[LAK on r²SCAN geometries] amorphous multicomponent oxide with In, Ga and Zn cations in a mole ratio of 4:2:3, O atom (bonded to 1 In, 1 Ga and 1 Zn; 3.57 Å from the defect) at interstitial H (charge -1; as a hydroxyl; nearest metals Ga at 2.3 Å, Zn at 2.5 Å, Zn at 2.5 Å, Zn at 2.5 Å and Ga at 2.6 Å) (remark: such values missed their lab check; a learned potential made the glass; it may ionize in a larger cell; metals trap two of the electrons, and in HSE06 such forms are almost never as stable as charge +1): C_Q (e²qQ/h) of ¹⁷O = 5.30 MHz
[DD-r²SCAN] cubic Cu2O (space group #224), Zn interstitial (Zn_i), in the lowest form on its migration path (remark: a rival form or path lies close; not checked against measurements): defect relaxation volume for q = 0 = 4.4 Å3
[DFT (r2SCAN)] amorphous In-Zn mixed oxide with a molar In-to-Zn ratio of 1:1, O atom (bonded to 1 In and 3 Zn; 2.71 Å from the defect) at an O vacancy (charge +2; the missing O was bonded to 3 In; nearest metals In at 1.9 Å, In at 2.1 Å, In at 2.6 Å, Zn at 2.9 Å and Zn at 3.3 Å) (remark: not checked against measurements; a learned potential made the glass; without the cell's charged background, about 0.2 eV higher per unit of positive charge; with the core hole its sign may differ): O 1s binding energy shift without final-state effects, relative to the O average in the defect-free film = 0.19 eV, change in the atom's initial-state O 1s binding energy on introducing the defect = 0.22 eV
[DFT (r2SCAN)] hydrogen interstitial (H_i) in amorphous InGaZnO4, mean over samples, Fermi level at the conduction band minimum, against ½H2 (remark: a learned potential made the glass; the activation energy is too high, to judge by measurements): E_f + E_m (lowest formation energy, long-range migration barrier), q = +1 = 0.11 eV
[harmonic transition-state theory on optB88-vdW//rev-vdW-DF2] the reaction CH4* → CH3* + H* on Al-terminated θ-CuAl2(001) precovered with 8.2 CH3 per nm², 1.46 nm² cell (remark: the same calculation in rev-vdW-DF2 missed its lab check on clean surfaces' barriers; the surface itself rearranges; the layer rearranges into a higher form than its reference, and a lower one may exist): lg(k_rev/s⁻¹) at 300 °C, site-normalised, unit coverages = -0.5
[DD-PBE0 on r²SCAN+rVV10 geometries] rutile TiO2 with 4 Mg for Ti and 8 Ta for Ti in 12 formula units, lowest arrangement found, stress-free, space group P42/mnm (remark: not checked against measurements): computed E_g = 4.69 eV
[rev-vdW-DF2] decomposition of surface-bound CH3CHCH to surface-bound CH3CCH and hydrogen adatom on Mo(111) (remark: this method missed its lab check): activation energy from the adsorbed reactant = 0.38 eV
[LAK ΔSCF on r²SCAN geometries] amorphous In-Zn oxide (In:Zn = 5:1), random atom, defect-free (remark: not checked against measurements; a learned potential made the glass): O 1s core-level shift (CLS) from the mean O 1s BE of the defect-free film, maximum across 16 sites = 0.58 eV, intersite spread in the chemical shift of the O 1s photoelectron binding energy (1σ, 16 sites) = 0.37 eV, O 1s ⟨ΔE_b⟩ over the 6 sites with bonds to 3 In (zero at the mean O binding energy of the film without defects) = -0.13 eV, average O 1s BE shift for the 4 sites with 3 In and 1 Zn nearest neighbors (vs. the O mean in the defect-free film) = 0.05 eV, O 1s ⟨ΔE_b⟩ over the 5 sites with bonds to 4 In (zero at the mean O binding energy of the film without defects) = 0.38 eV, Zn 2p core-level shift (CLS) averaged over 4 sites and referenced to the mean Zn binding energy in the defect-free film = 0.01 eV
[HSE06//r²SCAN+rVV10] AlN(0001), with NH2 on three in four of the top Al atoms and NH3 on the rest, after adsorbing 8.0 HF per nm², 1.00 nm² cell (remark: the polar slab has an unscreened field): highest occupied energy level in the top half of the slab with respect to vacuum = -6.34 eV
[r²SCAN + T-matrix and Boltzmann transport] beta-Si3N4, C-on-Si substitution (C_Si), neutral, 1e20 defects/cm³, averaged over directions (remark: this method missed its lab check; this method makes the pure crystal's conductivity far too high; a defect's relative effect may be much too large): drop in κ_lat at T = 300 K = 22 %
[rev-vdW-DF2//r²SCAN+rVV10] otherwise H-covered Si(110), reaction PCl3(g) → PCl2* + Cl* (dissociative adsorption) at two bonded surface atoms (bare Si and bare Si), 1.25 nm² cell (remark: not checked against measurements): ΔE_ads before reaction (negative if bound) = -0.53 eV, energy of the product relative to the separated reactants = -2.82 eV
[RPBE ΔSCF on r²SCAN+rVV10 geometries] TiN(111) with a full NH adlayer extending the nitrogen sublattice, O atom (in ClMoO2; bonded to Mo; accepting 2 H bonds from N; one of 2 alike) of the adsorbed product of the step N-H* + MoO2Cl2 → N-MoO2Cl* + HCl, coverage 1.08 per nm² (remark: its lab check passed, but had no case like this; an idealized termination; the product may have lower forms): BE(O 1s) relative to the Fermi edge with single-line experimental calibration = 530.18 eV
[LAK on r²SCAN geometries] amorphous multicomponent oxide with In, Ga and Zn cations in a mole ratio of 4:1:1, O atom (bonded to 3 In and 1 Zn; 3.85 Å from the defect) at interstitial H (charge +1; as a hydroxyl; nearest metals Ga at 2.4 Å, In at 2.6 Å, In at 2.6 Å, In at 2.9 Å and Ga at 3.2 Å) (remark: such values missed their lab check; a learned potential made the glass): C_Q (e²qQ/h) of ¹⁷O = -4.11 MHz
[scalar-relativistic Hartree-Fock] isolated neutral Cu–Hf diatomic system, lowest electronic state found, head-on collision, by centre-of-mass energy (remark: not checked against measurements): r_min at 300 eV = 0.854 Å, r_min at 1000 eV = 0.646 Å, r_min at 3000 eV = 0.4715 Å
[ωB97X-D3(BJ)] gas-phase formation of HfCl3I and AlClI2 from HfCl4 and AlI3 via ligand exchange: first reactant's reacting Hf–Cl bond length = 2.31 Å, Mayer bond order of the reacting Hf-Cl bond in the first reactant = 1.17, atomic charge of Hf in the first reactant from Hirshfeld population analysis = 0.66 e, second reactant's reacting Al–I bond length = 2.43 Å, MBO of the reacting Al–I bond in reactant 2 = 1.29, Hirshfeld charge of the aluminum atom in the second reactant = 0.35 e
[LAK with a full core hole on r²SCAN geometries] amorphous multicomponent oxide with In, Ga and Zn cations in a mole ratio of 2:2:1, O atom (neighbours Zn at 1.89 Å (which has 4 O), In at 2.05 Å (6 O), In at 2.12 Å (6 O)), defect-free, quenched sample 3, 1 eV broadening, energy scale calibrated to ZnO's measured peak (remark: not checked against measurements; a learned potential made the glass): oxygen K-edge photoabsorption cross section at peak 1 of 3 = 1.10 Mb, cross section at the 2nd of 3 maxima in the O K-edge NEXAFS = 0.67 Mb, O K-edge XAS peak height (absolute cross section, 3rd of 3 peaks) = 0.49 Mb
[scalar-relativistic r²SCAN] isolated neutral Li–Ba diatomic system, lowest electronic state found, spin-unrestricted: ⟨S^2⟩ at 0.1 Å separation = 3.80, ⟨S^2⟩ at 0.125 Å separation = 3.75, ⟨S^2⟩ at 0.15 Å separation = 3.75, ⟨S^2⟩ at 0.2 Å separation = 3.75, ⟨S^2⟩ at 0.25 Å separation = 3.75, ⟨S^2⟩ at 0.3 Å separation = 3.75
[DFT (PBEsol)] perovskite (SrTiO3)_4 containing 1 substitutional Zr at Ti positions, (001) film at -2% biaxial strain, space group P4, pseudocubic axes a ≤ b (remark: not checked against measurements; for one orientation of the dopants; the cell is polar, so this may be a frozen ferroelectric's response; omits the quantum motion that keeps real SrTiO3 non-polar; includes local shifts around the defects): ionic polarization P_ion (nominal charges) = 12.3 μC/cm2
[hybrid DFT (HSE06)] anatase (TiO2), oxygen–titanium divacancy (V_O–V_Ti), charge -1, spin 1/2, about Cs symmetry, nucleus: O with 3 Ti at 1.94 to 1.98 Å, 2.65 Å from the atom with the most spin, mean of 2 alike (remark: this charge is never the stable one): spin-up minus spin-down p occupation in the atom's PAW sphere = 0.035 electrons
[ωB97M-V//ωB97X-D3(BJ)] gas-phase electron-impact dissociative ionization Al(GeH3)Cl2 + e⁻ → GeH3⁺ + AlCl2 + 2e⁻ (remark: not checked against measurements): thermodynamic threshold (T = 0 K) = 10.87 eV
[hybrid DFT (HSE06)] Ge-I, vacancy (V_Ge), net spin 1 μB at charge -1 and 2 μB at charge -2, in a metastable form at charge -1 (remark: the spin is unsure; less sure for a partly filled level; depends on the cell's size): (−/2−) level relative to the valence band maximum = 0.33 eV, (−/2−) level's depth below the conduction band minimum = 0.46 eV
[optB86b-vdW on r²SCAN geometries] hexagonal NbB2 (space group #191), vacancy-mediated Cu diffusion, on Nb's site, paired with a vacancy of Nb (remark: the same calculation in r2SCAN missed its lab check): Q at fixed vacancy concentration = 4.94 eV
[transition-state theory on HSE06-D3(BJ)//r²SCAN+rVV10] clean InP(001) with the (2×4) mixed-dimer reconstruction, reaction CBr4(g) → CBr3* + Br* (dissociative adsorption; CBr3 goes to the In atom and Br to the P atom) at the two atoms of one dimer (bare In and bare P), 2.77 nm² cell (remark: r2SCAN+rVV10 missed its lab check on barriers): log10 r (r in s⁻¹ per free site), from the gas phase at 1 Torr and 400 °C = 0.9, log10 r (r in s⁻¹ per free site), from the gas phase at 1 Torr and 550 °C = 1.0, log10 r (r in s⁻¹ per free site), from the gas phase at 1 Torr and 700 °C = 1.1, log10(k/s⁻¹) from the adsorbed state at 400 °C = 6.5, log10(k/s⁻¹) from the adsorbed state at 550 °C = 7.6, log10(k/s⁻¹) from the adsorbed state at 700 °C = 8.3
[rev-vdW-DF2] the reaction NH* → H* + N* on Rh(111) precovered with 7.9 NH per nm², 1.01 nm² cell (remark: this method missed its lab check on clean surfaces' barriers; the layer rearranges into a higher form than its reference, and a lower one may exist): activation energy from the adsorbed reactant = 1.14 eV, reverse reaction barrier with respect to separately adsorbed products = 0.86 eV, ΔE_TS relative to the clean surface (gas-phase reference for both) = 1.41 eV
[r²SCAN+rVV10] wurtzite AlN(0001) capacitor with short-circuited Al(001) electrodes, 8 cation planes thick, fcc Al strained to fit the film, abrupt single-domain model, at the interface that the polarization points away from (remark: not checked against measurements; an electrode reconstructed): interlayer spacing between the last cation layer of the film and the first electrode layer = 2.64 Å, buckling of the first electrode layer = 1.22 Å, areal charge density σ of the nearer electrode half from Bader analysis = 7.02 e/nm², average Bader charge of the film's outermost N atoms = -2.41 e, max. height of film N above the film's terminating cation layer = 0.60 Å
[a collision-limit estimate on ωB97M(2)//PBE0-D3(BJ)] gas-phase reaction PdCl2(tmeda) → PdCl2 + tmeda, tmeda: tetramethylethylenediamine (remark: not checked against measurements; far from the other functionals; spin-orbit coupling is treated only roughly): upper bound on log10(k∞/s⁻¹) at 200 °C = -18.6, upper bound on log10(k∞/s⁻¹) at 300 °C = -11.9, upper bound on log10(k∞/s⁻¹) at 400 °C = -7.3
[CCSD(T)//ωB97X-D3(BJ)] Br⁻ formation from gaseous RuBr3 by electron-induced ion-pair dissociation, leaving RuBr2⁺ (remark: not checked against measurements; a ground state's spin is unsure): thermodynamic threshold (T = 0 K) = 8.03 eV
[RPBE on rescaled rev-vdW-DF2 geometries] H_Mo defect 5.0 Å beneath the Si-terminated surface of tetragonal MoSi2(112), H sits at the side of the vacancy, whose formation is included (remark: the same calculation in rev-vdW-DF2 missed its lab check on pure metals): substitution energy (H taken from gaseous ½ H2, Mo returned to solid Mo) = 3.95 eV
[transition-state theory on ωB97M-V//r²SCAN+rVV10] amorphous Al2O3 surface bearing 7.2 OH groups per nm², reaction O-H* + Si2H6 → O-SiH3* + SiH4, 1.11 nm² cell, gas at 10 Pa (remark: r2SCAN+rVV10 missed its lab check on sticking probabilities; includes a surface proton's move; one patch of a glass that a learned potential made; other bonds change too; the slab has a lower form): Arrhenius activation energy E_a with the adsorbed state as initial state, T = 250 °C = 0.97 eV, log10 k_fwd (k_fwd in s⁻¹, adsorbed reactant) at 250 °C = 2.3
[r²SCAN+rVV10 on rev-vdW-DF2 geometries] bare m-WO3(001) surface, ordered monolayer of the sulfonic acid C6H6O3S (R-SO3H → RSO3* + H*, R = phenyl, H* on a surface anion), 3.69 molecules per nm², 2 per cell (remark: this kind of calculation missed its lab check; such changes were mostly too negative; protons moved, so the layer isn't quite the equation's product): coating-induced vacuum level shift without band bending = -2.61 eV
[hybrid DFT (HSE06)] V_O near the a-Y2O3/a-SiO2 interface, 0.7 Å into the amorphous Y2O3 from interface 1, total charge +1, reaction: H in the O vacancy → the vacancy + H on a nearby anion (remark: one path at one site in one model; not checked against measurements): ΔE‡ (forward) = 2.73 eV
[ωB97M-V//ωB97X-D3(BJ)] gaseous TaOBr2⁻, singlet, anion of: dibromooxotantalum: singlet–triplet splitting ΔE_ST (triplet minus singlet, no ZPE) = 0.16 eV